We ran r²SCAN on Ga on Zn's site next to a vacancy of Zn in wurtzite ZnO (P63mc) (in the lowest form on its migration path) (remark: a rival form or path lies close; not checked against measurements) and found that its algebraically smallest eigenvalue of P$_{ij}$, the elastic dipole tensor, in the -1 charge state with E$_F$ at the valence-band edge (positive if the crystal expands) is -1.6 eV, its second-largest principal value of the elastic dipole tensor P$_{ij}$ at q = -1 with the Fermi level at the valence band edge (positive sign for expansion) is -0.9 eV and its largest principal value of the elastic dipole tensor in charge state -1 with the Fermi level at the VBM (positive for lattice expansion) is -0.1 eV.

We ran DD-RSH-CAM on hydrogen at an interstitial site in zinc-blende GeSi (#216) (remark: this method missed its lab check) and found that its transition level ε(+/-) measured from the VBM is 0.44 eV and its transition level ε(+/-) measured down from the CBM is 0.57 eV.

When tetragonal Zr$_2$Si (dizirconium silicide) (#140) (stoichiometric crystal) is calculated with RPBE + transition-state theory with r2SCAN vibrations (remark: the same calculation in r2SCAN missed its lab check on diffusion in compounds; a lower path may exist), the activation energy for net-transport (non-tracer) diffusion of Si along the c axis at 300 °C is 3.82 eV, the log₁₀(D$_c$ / cm² s⁻¹) for net Si transport at 100 °C (non-tracer) is -51.8, the log₁₀(D$_c$ / cm² s⁻¹) for net Si transport at 300 °C (non-tracer) is -33.8 and the log₁₀(D$_c$ / cm² s⁻¹) for net Si transport at 400 °C (non-tracer) is -28.8.

We ran r2SCAN+rVV10 on the etch step (*O)3Si(NH2) + HF(g) → (*O)3SiF + NH3(g) (HF replacing NH2) on α-cristobalite SiO2(101) with 4.9 single silanols per nm² (1.63 nm² cell) and found that its change in outward dipole moment per cell after the reaction step and removal of any gaseous product, relative to the surface before the step is -0.15 e Å.

When gaseous FeH2(CO)4 (name: tetracarbonyldihydridoiron) is calculated with PBE0-D3(BJ)//ωB97X-D3(BJ) (remark: not checked against measurements; the double hybrid and the other functionals disagree), the anion VDE (rearranged anion structure) is 2.84 eV.

When the Σ27 (552)[1-10] symmetric tilt grain boundary in CsCl-type IrAl is calculated with LAK + Landauer transport (remark: the same calculation in r2SCAN missed its lab check on pure metals' clean boundaries; a lower structure may exist; may not be converged), the specific resistance (resistance × area) is 18.2 fΩ m², the average electron reflection coefficient is 83.7 % and the Landauer G/A is 0.04589 ×10¹⁵ S/m².

We ran PBE0-D3(BJ) on gaseous AlH2Cp and found that its r$_{min}$(Al–C) from the Al center to the ligand is 2.239 Å, its d$_{max}$(Al-C), central Al to ligand C is 2.339 Å, its Al-L bond length (L = H donor atom, central Al) is 1.589 Å, its q(Al) from IAO population analysis, central atom is 0.85 e and its q(Al) from Bader analysis, central atom is 2.27 e.

When the reaction O-H* + MoCl5 → O-MoCl4* + HCl at a full inhibitor layer of (dimethylamino)trimethylsilane (bound by SiMe3(NMe2) + H* → SiC3H9* + C2H7N; 2.5 per nm²), less one molecule per cell, on amorphous Si2N2O with 1.7 NH2, 3.4 OH and 3.4 NH per nm² (1.18 nm² cell) is calculated with rev-vdW-DF2//r2SCAN+rVV10 (remark: not checked against measurements; an unconfirmed saddle; its edge-sharing tetrahedra may be unusually reactive; one patch of a glass that a learned potential made; the slab has a lower form), the ΔE‡ relative to the separated reactants is 0.00 eV, the activation barrier relative to the adsorbed state is 0.61 eV and the change in transition-state energy on inhibition, inhibited minus uninhibited, most favourable site on each surface is 0.72 eV.

We ran HSE06 on r2SCAN geometries on an excess In atom dissolved in OSG (SiCOH) with 1 methyl : 3 Si (charge 0, mean over cells' lowest sites) (remark: not checked against measurements; the glass is a bond-switching model) and found that its solution energy relative to a free indium atom is -0.06 eV.

When a Zn atom (neighbours O at 1.90, 1.90, 1.97 and 2.12 Å; nearest metal Zn at 2.78 Å; 4.67 Å from the defect) at an O vacancy (charge +1; the missing O was bonded to 2 Ga and 1 Zn; nearest metals Ga at 2.3 Å, Zn at 2.7 Å, Ga at 3.2 Å, Ga at 3.3 Å and Zn at 3.5 Å) in amorphous InGaZnO$_4$ is calculated with LAK on r2SCAN geometries (remark: a learned potential made the glass; this form is never the stable one in HSE06), the s-orbital spin population in the atom's PAW sphere is -0.004 electrons, the p-projected spin density integrated over the atomic PAW sphere is -0.003 electrons and the net spin of d character in the atom's projector augmented-wave sphere is 0.009 electrons.

We ran r2SCAN+rVV10//rev-vdW-DF2 on the reaction CCCC* → CCC* + C* on Rh(211) (remark: the same calculation in rev-vdW-DF2 missed its lab check; the slab's lower magnetic state isn't used) and found that its forward activation barrier from the adsorbed reactant is 1.16 eV.

When an intermediate of the gas-phase ligand exchange Ru(EtCp)(dmpd) + AlH3 → RuH(dmpd) + AlH2(EtCp) (singlet, with both the old and the new bonds; dmpd: 2,4-dimethylpentadienyl) is calculated with ωB97M-V//ωB97X-D3(BJ) (remark: not checked against measurements), the enthalpy minus the summed enthalpies of the isolated reactants, all at 298 K is -50.3 kJ/mol.

We ran r2SCAN + transition-state theory with a kT/h prefactor on a N3≡Ga• dangling bond near the Al$_2$O$_3$/Al$_{0.25}$Ga$_{0.75}$N(0001) interface (0.9 Å into the Al0.25Ga0.75N from interface 1, the Ga face, (0001), of Al0.25Ga0.75N against Al2O3, total charge 0, reaction: Ga• + NH3 → Ga-NH2 + H) (remark: one path at one site in one model; the released atom ends up bonded, not free; not checked against measurements) and found that its zero-point-corrected log10 of the reverse reaction rate in s⁻¹ at 125 °C is 8.1 and its zero-point-corrected log10 of the reverse reaction rate in s⁻¹ at 400 °C is 10.3.

We ran LAK on r2SCAN geometries on an O atom (bonded to 2 In and 2 Zn; 3.17 Å from the defect) at interstitial H (charge -1; as H on metal; nearest metals Zn at 1.7 Å, Zn at 1.7 Å, Ga at 2.8 Å, Zn at 3.0 Å and In at 3.1 Å) in amorphous In-Ga-Zn oxide (In:Ga:Zn = 5:1:6) (remark: such values missed their lab check; a learned potential made the glass; usually not the lowest form at this charge; the sign means little, as η is near 1) and found that its ¹⁷O quadrupolar coupling constant C_Q is 2.29 MHz.

When CH$_3$ on Br/Mo(110) at an Br precoverage of 6.2 atoms/nm² (1.12 nm² cell) is calculated with rev-vdW-DF2, the minimum bond length from adsorbed-species carbon to surface molybdenum is 2.26 Å and the largest C-H bond length inside the adsorbate is 1.12 Å.

We ran HSE on V_O in a-Ga-Zn-O (Ga:Zn = 1:1) (mean over samples, Fermi level at the conduction band minimum, against ½O2) (remark: a learned potential made the glass; not checked against measurements) and found that its formation plus migration energy for long-range diffusion, from the lowest-energy site, charge state +2 is 4.92 eV.